Computed values

MACE-MPA-0 (machine-learned potential) run on In2MnMgF6 (Fm-3m) finished: lowest optical-branch frequency at the BZ center (negative for an imaginary mode) = 35.80 cm^-1
MACE-MPA-0 (machine-learned potential) run on Pb2SnSe2Te (P3m1) finished: lowest optical-branch frequency at the BZ center (negative for an imaginary mode) = 39.85 cm^-1
PBEsol run on Pb2GeSn (P3m1), -1.6% (0001) biaxial strain finished: lowest optical-branch frequency at the BZ center (negative for an imaginary mode) = 17.89 cm^-1
r2SCAN+D3(BJ) run on GeAsSe (Pnna) finished: lowest optical-branch frequency at the BZ center (negative for an imaginary mode) = 25.35 cm^-1
SevenNet-l3i5+D3(BJ) (machine-learned potential) run on BaCaF2 (R-3m), +1.6% [11-20] uniaxial strain finished: lowest optical-branch frequency at the BZ center (negative for an imaginary mode) = 89.44 cm^-1
PBEsol run on TaPd5 (Cmmm), +2.4% biaxial strain in the (010) plane, other dimensions held finished: lowest optical-branch frequency at the BZ center (negative for an imaginary mode) = 88.95 cm^-1
PET-OMAD-S (machine-learned potential) run on BeCdSi2As4 (I-4) finished: lowest optical-branch frequency at the BZ center (negative for an imaginary mode) = 71.10 cm^-1
PET-MAD-S 1.6 (machine-learned potential) run on CaOBr (C2/m) finished: lowest optical-branch frequency at the BZ center (negative for an imaginary mode) = 61.29 cm^-1, average κL at 300 K = 3.348 W/(m K), isotopically pure lattice thermal conductivity κ_pure at 300 K, averaged over x, y and z = 3.366 W/(m K)
HSE06 run on Y3Ru2Au (P4/mmm), -1.5% [100] uniaxial strain finished: lowest optical-branch frequency at the BZ center (negative for an imaginary mode) = 63.29 cm^-1
r2SCAN+D4 run on chalcopyrite LiGaSe2 finished: lowest optical-branch frequency at the BZ center (negative for an imaginary mode) = 75.42 cm^-1, mean clamped-ion dielectric constant = 5.351, direction-averaged n(0) = 2.313, double refraction (ne − no) = 0.082
PBEsol run on Ba2AlTaO6 (Fm-3m) finished: lowest optical-branch frequency at the BZ center (negative for an imaginary mode) = 135.1 cm^-1, mean clamped-ion dielectric constant = 4.704, average κL at 300 K = 8.741 W/(m K), isotopically pure lattice thermal conductivity κ_pure at 300 K, averaged over x, y and z = 8.775 W/(m K), direction-averaged n(0) = 2.169, double refraction (ne − no) = 0.000
PBEsol run on Ti4IrZn3 (P4/mmm) finished: lowest optical-branch frequency at the BZ center (negative for an imaginary mode) = 27.76 cm^-1